| Crystal | Space group | System | Method | Remark | Surface energy [J/m2] |
|---|---|---|---|---|---|
| orthorhombic CePt | Cmcm | (110) slab, 3.6-Å-thick slab | r2SCAN | doubtful: it includes the strain energy of another functional's geometry | 1.08 |
| Au6AgIn3 | P21/m | (001) surface, 10.1 Å film | MS0 | doubtful: it includes the strain energy of another functional's geometry | 0.72 |
| CuZn2Al | I4/mmm | (100) surface, 7.5 Å film | rev-vdW-DF2 | doubtful: it includes the strain energy of another functional's geometry | 1.21 |
| C54 TiGe2 | Fddd | (001) surface, 6.5 Å film | WC | doubtful: it includes the strain energy of another functional's geometry | 1.74 |
| B1 CeN | - | (110) slab, 7.1-Å-thick slab | optPBE-vdW | - | 1.70 |
| tetragonal AgHg2BSe4 | I-4 | (100) slab, 14.4-Å-thick slab | PBEsol | - | 0.44 |
| monoclinic Pb2HgS2I2 | C2/m | (010) slab, 6.6-Å-thick slab | r2SCAN+SOC | doubtful: it includes the strain energy of another functional's geometry | 0.26 |
| tetragonal Ag5SF4 | I4/m | (100) slab, 7.8-Å-thick slab | OFR2 | doubtful: it includes the strain energy of another functional's geometry | 0.47 |
| monoclinic SrCaAg | C2/m | (001) slab, 21.7-Å-thick slab | HSE06 | doubtful: it includes the strain energy of another functional's geometry | 0.53 |
| tetragonal Mg3SnSe4 | I-42m | (100) slab, 9.2-Å-thick slab | r2SCAN+D3(BJ) | - | 0.95 |
| AgInSn | F-43m | (110) surface, 11.7 Å film | LDA | doubtful: it includes the strain energy of another functional's geometry | 0.74 |
| orthorhombic Ba2CaF6 | Immm | (010) slab, 5.9-Å-thick slab | PBEsol | - | 0.59 |
| tetragonal YScAg4 | P4/mmm | (110) slab, 10.1-Å-thick slab | r2SCAN | - | 1.08 |
| RhCu5Al6 | Cmmm | (010) surface, 12.6 Å film | HSE06 | doubtful: it includes the strain energy of another functional's geometry | 1.11 |
| monoclinic MgCd2Se3 | C2/m | (110) slab, 11.2-Å-thick slab | PBEsol | - | 0.46 |
| monoclinic Ti8ZnSb2 | C2/m | (001) slab, 12.7-Å-thick slab | PET-MAD-S 1.6 (machine-learned potential) | - | 1.53 |